Computed values

Task: estimate the r²SCAN result for Ca3W2O9 in R-3m.
Answer: E_form -2.83 eV per atom

Q: What does r2SCAN+SOC give for Nb2CN in Pmma?
A: The E_form is -0.96 eV per atom.

Task: estimate the r2SCAN+rVV10 result for HgGeS in P3m1.
Answer: E_form -0.15 eV per atom

Q: What does PBEsol give for Ba2LaNbO6 in R-3?
A: The E_form is -3.10 eV per atom.